When Sb migration by the vacancy mechanism in ZrB2 in P6/mmm (on Zr's site, paired with a vacancy of Zr) is calculated with RPBE on r2SCAN geometries (remark: the same calculation in r2SCAN missed its lab check; may not be converged with the cell's size; an upper bound), the Q at fixed vacancy concentration is 4.20 eV.
When vacancy-assisted Ga migration in hexagonal Ti3SiC2 in P6_3/mmc (on Si's site, paired with a vacancy of Si) is calculated with RPBE on r2SCAN geometries (remark: the same calculation in r2SCAN missed its lab check), the Q at fixed vacancy concentration is 0.87 eV.
When vacancy-assisted Os migration in orthorhombic Ni2Si in Pnma (on Ni's site, paired with a vacancy of Ni, axes b < a < c) is calculated with optB86b-vdW on r2SCAN geometries (remark: the same calculation in r2SCAN missed its lab check), the Q at fixed vacancy concentration is 1.50 eV.
We ran PBEsol on r2SCAN geometries on vacancy-assisted Ir migration in cubic TiN in Fm-3m (on Ti's site, paired with a vacancy of Ti) (remark: the same calculation in r2SCAN missed its lab check) and found that its Q at fixed vacancy concentration is 3.46 eV.
When vacancy-assisted Ga migration in trigonal W2C in P-31m (on W's site, paired with a vacancy of W) is calculated with optB86b-vdW on r2SCAN geometries (remark: the same calculation in r2SCAN missed its lab check), the Q at fixed vacancy concentration is 2.37 eV.
We ran optB86b-vdW on r2SCAN geometries on vacancy-assisted Cu migration in orthorhombic ZrSi2 in Cmcm (on Si's site, paired with a vacancy of Si, axes c < a < b) (remark: the same calculation in r2SCAN missed its lab check) and found that its Q at fixed vacancy concentration is 1.38 eV.
When vacancy-assisted Hf migration in cubic PtAl2 in Fm-3m (on Al's site, paired with a vacancy of Al) is calculated with optB86b-vdW on r2SCAN geometries (remark: the same calculation in r2SCAN missed its lab check), the Q at fixed vacancy concentration is 0.80 eV.
When vacancy-assisted K migration in hexagonal HfB2 in P6/mmm (on Hf's site, paired with a vacancy of Hf) is calculated with RPBE on r2SCAN geometries (remark: the same calculation in r2SCAN missed its lab check; may not be converged with the cell's size), the Q at fixed vacancy concentration is 5.74 eV.
When Co migration by the vacancy mechanism in NbAl3 in I4/mmm (on Al's site, paired with a vacancy of Al) is calculated with RPBE on r2SCAN geometries (remark: the same calculation in r2SCAN missed its lab check), the Q at fixed vacancy concentration is 1.30 eV.
We ran DFT (r2SCAN) on vacancy-assisted Ca migration in hexagonal Ti2AlN in P6_3/mmc (on Al's site, paired with a vacancy of Al) (remark: this method missed its lab check) and found that its Q at fixed vacancy concentration is 0.54 eV.
We ran RPBE on r2SCAN geometries on vacancy-assisted Os migration in cubic HfN in Fm-3m (on N's site, paired with a vacancy of N) (remark: the same calculation in r2SCAN missed its lab check) and found that its Q at fixed vacancy concentration is 2.83 eV.
When vacancy-assisted Ti migration in hexagonal TaN in P-62m (on Ta's site, paired with a vacancy of Ta) is calculated with DFT (r2SCAN) (remark: this method missed its lab check; may not be converged with the cell's size), the Q at fixed vacancy concentration is 4.06 eV.
We ran PBEsol on r2SCAN geometries on vacancy-assisted Zr migration in cubic RuTi in Pm-3m (on Ti's site, paired with a vacancy of Ti) (remark: the same calculation in r2SCAN missed its lab check; an upper bound) and found that its Q at fixed vacancy concentration is 2.49 eV.
When vacancy-assisted vanadium migration in cubic NbC in Fm-3m (on Nb's site, paired with a vacancy of Nb) is calculated with RPBE on r2SCAN geometries (remark: the same calculation in r2SCAN missed its lab check; the ideal crystal is unstable in this method), the Q at fixed vacancy concentration is 4.31 eV.
We ran DFT (r2SCAN) on vacancy-assisted Sc migration in cubic IrAl in Pm-3m (on Al's site, paired with a vacancy of Al) (remark: this method missed its lab check; the ideal crystal is unstable in this method) and found that its Q at fixed vacancy concentration is 3.23 eV.
We ran optB86b-vdW on r2SCAN geometries on Cd migration by the vacancy mechanism in TaC in Fm-3m (on Ta's site, paired with a vacancy of Ta) (remark: the same calculation in r2SCAN missed its lab check; an upper bound) and found that its Q at fixed vacancy concentration is 5.26 eV.
When vacancy-assisted Pd migration in tetragonal MoSi2 in I4/mmm (on Si's site, paired with a vacancy of Si) is calculated with PBEsol on r2SCAN geometries (remark: the same calculation in r2SCAN missed its lab check; may not be converged with the cell's size; an upper bound), the Q at fixed vacancy concentration is 0.83 eV.
We ran DFT (r2SCAN) on vacancy-assisted Pd migration in hexagonal MoC in P-6m2 (on Mo's site, paired with a vacancy of Mo) (remark: this method missed its lab check) and found that its Q at fixed vacancy concentration is 2.38 eV.
We ran RPBE on r2SCAN geometries on vacancy-assisted Cr migration in hexagonal Ti2AlC in P6_3/mmc (on Al's site, paired with a vacancy of Al) (remark: the same calculation in r2SCAN missed its lab check) and found that its Q at fixed vacancy concentration is 0.72 eV.
We ran RPBE on r2SCAN geometries on vacancy-assisted Pd migration in hexagonal NbSi2 in P6_222 (on Si's site, paired with a vacancy of Si) (remark: the same calculation in r2SCAN missed its lab check) and found that its Q at fixed vacancy concentration is 0.59 eV.
When vacancy-assisted Co migration in cubic ScAl in Pm-3m (on Al's site, paired with a vacancy of Al) is calculated with DFT (r2SCAN) (remark: this method missed its lab check; the whole cell distorts, so it may depend on the cell's size; an upper bound), the Q at fixed vacancy concentration is 2.84 eV.
When Ti migration by the vacancy mechanism in Ni2Al3 in P-3m1 (on Al's site, paired with a vacancy of Al) is calculated with RPBE on r2SCAN geometries (remark: the same calculation in r2SCAN missed its lab check; an upper bound), the Q at fixed vacancy concentration is 0.60 eV.
When Si migration by the vacancy mechanism in Mo2C in Pbcn (on Mo's site, paired with a vacancy of Mo, axes a < c < b) is calculated with RPBE on r2SCAN geometries (remark: the same calculation in r2SCAN missed its lab check), the Q at fixed vacancy concentration is 2.11 eV.
When La migration by the vacancy mechanism in NiSi2 in Fm-3m (on Si's site, paired with a vacancy of Si) is calculated with PBEsol on r2SCAN geometries (remark: the same calculation in r2SCAN missed its lab check; an upper bound), the Q at fixed vacancy concentration is -1.05 eV.
When vacancy-assisted Cr migration in cubic RuSi in Pm-3m (on Ru's site, paired with a vacancy of Ru) is calculated with PBEsol on r2SCAN geometries (remark: the same calculation in r2SCAN missed its lab check; may not be converged with the cell's size; an upper bound; sensitive to the numerical settings), the Q at fixed vacancy concentration is 3.77 eV.
When vacancy-assisted Fe migration in cubic RhAl in Pm-3m (on Al's site, paired with a vacancy of Al) is calculated with RPBE on r2SCAN geometries (remark: the same calculation in r2SCAN missed its lab check), the Q at fixed vacancy concentration is 2.42 eV.
When vacancy-assisted Zn migration in hexagonal TiB2 in P6/mmm (on Ti's site, paired with a vacancy of Ti) is calculated with optB86b-vdW on r2SCAN geometries (remark: the same calculation in r2SCAN missed its lab check; may not be converged with the cell's size; an upper bound), the Q at fixed vacancy concentration is 5.09 eV.
When Co migration by the vacancy mechanism in HfC in Fm-3m (on Hf's site, paired with a vacancy of Hf) is calculated with optB86b-vdW on r2SCAN geometries (remark: the same calculation in r2SCAN missed its lab check; a lower path may be missing), the Q at fixed vacancy concentration is 2.53 eV.
We ran PBEsol on r2SCAN geometries on the Bi–vacancy pair moving on the N sublattice in tetragonal TiAlN2 in I4_1/amd (an ordered alloy) (remark: the same calculation in r2SCAN missed its lab check) and found that its Q at fixed vacancy concentration is 2.43 eV.
When vacancy-assisted Nb migration in tetragonal TiAl3 in I4/mmm (starting from Nb on Al's site and a vacancy of Al, whose lowest pair has Nb moved to Ti's site) is calculated with PBEsol on r2SCAN geometries (remark: the same calculation in r2SCAN missed its lab check), the Q at fixed vacancy concentration is 0.98 eV.
When vacancy-assisted Mo migration in orthorhombic TiSi2 in Cmcm (on Ti's site, paired with a vacancy of Ti, axes a < c < b) is calculated with RPBE on r2SCAN geometries (remark: the same calculation in r2SCAN missed its lab check), the Q at fixed vacancy concentration is 4.67 eV.
We ran optB86b-vdW on r2SCAN geometries on vacancy-assisted Ge migration in hexagonal MoP in P-6m2 (on P's site, paired with a vacancy of P) (remark: the same calculation in r2SCAN missed its lab check) and found that its Q at fixed vacancy concentration is 1.88 eV.